DFT results

Q: What does DFT-r2SCAN give for LiCaCuS2 (P3m1, No. 156)?
A: The shear modulus G is 44 GPa and the E is 109 GPa.

Q: What does r2SCAN+D4 give for W4S9 (R3m, No. 160)?
A: The vacuum level difference across the freestanding monolayer is 0.73 eV.

Task: estimate the the RPA on formation and cohesion (on r2SCAN's orbitals) result for BeB2C2 (Cc, No. 9).
Answer: random-phase-approximation (RPA) formation energy -0.17 eV/atom and cohesive energy in the random-phase approximation 5.89 eV/atom

Q: What does DFT-r2SCAN give for CaB2TeO6 (P32)?
A: The enthalpy of formation is -2.37 eV/atom.